Simulation summary

According to r2SCAN, sodium hexachlorotitanate [P-3m1] (remark: doubtful) has an electron effective mass m* of 2.28 m_e.
According to r2SCAN, the barium zirconium lead oxide Ba3Zr2PbO9 [P-3m1] has an electron effective mass m* of 0.65 m_e.
According to r2SCAN, Cd5SSe4 [R3m] has an electron effective mass m* of 0.10 m_e.
At the PBEsol level, Cs2H4AsP [Imm2] shows an electron effective mass m* of 0.88 m_e.
According to PBEsol, titanium orthosilicate [I-4] (remark: doubtful) has an electron effective mass m* of 3.52 m_e.
At the PBEsol level, KBa2AsO5 [Immm] shows an electron effective mass m* of 0.53 m_e.
According to r2SCAN+D3(BJ), HBiS2 [C2/m] has an electron effective mass m* of 0.26 m_e.
According to TASK, the cesium rubidium iridium oxide Cs2RbIrO6 [Fm-3m] has an electron effective mass m* of 2.12 m_e.